## alpha-quartz silicon dioxide, carbon–phosphorus defect pair (CO–PSi), charge 0, spin 1/2, about C1 symmetry, nucleus: O with 1 P at 1.58 Å and 1 Si at 1.65 Å, 2.64 Å from the atom with the most spin
DD-PBE0 on HSE06 geometries results
¹⁷O A_iso: -8.09 MHz
oxygen-17 anisotropic hyperfine constant b, defined by A∥ = a + 2b: -5.18 MHz
¹⁷O quadrupole coupling constant: -7.14 MHz
atomic spin population (Voronoi partitioning): 0.026 electrons

## m-zirconium oxide, carbon-on-oxygen substitution (CO), charge +3, spin 1/2, on the O site with 3 Zr at a mean 2.09 Å, about C1 symmetry, nucleus: O with 1 C at 1.39 Å and 3 Zr at 2.21 to 2.65 Å, 1.39 Å from the atom with the most spin
DD-PBE0 on HSE06 geometries results
¹⁷O A_iso: -9.71 MHz
oxygen-17 anisotropic hyperfine constant b, defined by A∥ = a + 2b: -15.0 MHz
¹⁷O quadrupole coupling constant: -7.72 MHz
atomic spin population (Voronoi partitioning): 0.096 electrons

## wurtzite zinc(II) oxide [P63mc, #186], manganese-on-zinc substitution (MnZn), charge +1, spin 2, about Cs symmetry, nucleus: O with 1 Mn at 1.89 Å and 3 Zn at 2.00 to 2.06 Å, 1.89 Å from the atom with the most spin, mean of 2 alike
HSE06 results
¹⁷O A_iso: -6.37 MHz
oxygen-17 anisotropic hyperfine constant b, defined by A∥ = a + 2b: 3.13 MHz
¹⁷O quadrupole coupling constant: -1.81 MHz
asymmetry of the EFG tensor: 0.10
atomic spin population (Voronoi partitioning): 0.051 electrons
l = 0 projected spin population in the atom's PAW sphere: 0.003 electrons

## bixbyite indium sesquioxide [Ia-3, #206], calcium-on-indium substitution (CaIn), charge +1, spin 1, on the In site with 6 O at a mean 2.18 Å, about Ci symmetry, nucleus: O with 4 In at 2.12 to 2.25 Å, 2.73 Å from the atom with the most spin, mean of 2 alike
DD-PBE0 on HSE06 geometries results
remark: a lower, rearranged state exists
¹⁷O A_iso: -3.20 MHz
oxygen-17 anisotropic hyperfine constant b, defined by A∥ = a + 2b: -7.49 MHz
¹⁷O quadrupole coupling constant: -2.52 MHz
atomic spin population (Voronoi partitioning): 0.084 electrons

## baddeleyite-type hafnium dioxide, gold at an interstitial site (Au_i), charge 0, spin 1/2, about C1 symmetry, nucleus: O with 3 Hf at 2.03 to 2.16 Å, 2.71 Å from the atom with the most spin
PBEsol on HSE06 geometries results
remark: this charge is never the stable one
¹⁷O A_iso: -9.77 MHz
oxygen-17 anisotropic hyperfine constant b, defined by A∥ = a + 2b: -7.86 MHz
¹⁷O quadrupole coupling constant: -0.71 MHz
atomic spin population (Voronoi partitioning): 0.057 electrons

## α-aluminium oxide, vacant aluminum site (VAl), charge -1, spin 1, about C1 symmetry, nucleus: O with 3 Al at 1.76 to 1.86 Å, 2.82 Å from the atom with the most spin
PBEsol on HSE06 geometries results
¹⁷O A_iso: -2.66 MHz
oxygen-17 anisotropic hyperfine constant b, defined by A∥ = a + 2b: -6.99 MHz
¹⁷O quadrupole coupling constant: 1.37 MHz
atomic spin population (Voronoi partitioning): 0.090 electrons

## InGaZnO4 (indium gallium zinc oxide) [P2/m, #10], vacancy–vacancy defect pair (VGa–VO), Ga and Zn ordered in rows, charge 0, spin 1/2, on the O site with 2 Ga and 2 Zn at a mean 1.99 Å, about C1 symmetry, nucleus: O with 2 Ga at 1.88 to 2.17 Å and 2 Zn at 1.99 to 2.00 Å, 2.55 Å from the atom with the most spin
r2SCAN on HSE06 geometries results
remark: in a test radical the isotropic part was over 25% off the all-electron value
¹⁷O A_iso: -21.0 MHz
oxygen-17 anisotropic hyperfine constant b, defined by A∥ = a + 2b: -14.1 MHz

## rutile titania, aluminum-on-titanium substitution (AlTi), charge 0, spin 1/2, about C1 symmetry, nucleus: O with 1 Al at 1.95 Å and 2 Ti at 2.16 to 2.17 Å, with the most spin
DD-PBE0 on HSE06 geometries results
¹⁷O A_iso: -41.8 MHz
oxygen-17 anisotropic hyperfine constant b, defined by A∥ = a + 2b: -122 MHz
¹⁷O quadrupole coupling constant: -13.0 MHz
atomic spin population (Voronoi partitioning): 0.815 electrons